First-principles data

ClO3Tc (P2_1/c, no. 14) by r²SCAN+rVV10 shifted to the HSE06 gap => n(0) 2.09, ε_inf 4.37, 589 nm refractive index 2.18, birefringence in the long-wavelength limit 0.039, birefringence Δn at 589 nm 0.042, reciprocal dispersive power 17
C14H18O10S2 (P-1, no. 2) by r²SCAN+rVV10 shifted to the HSE06 gap => n(0) 1.67, ε_inf 2.80, 589 nm refractive index 1.71, birefringence in the long-wavelength limit 0.202, birefringence Δn at 589 nm 0.225, reciprocal dispersive power 29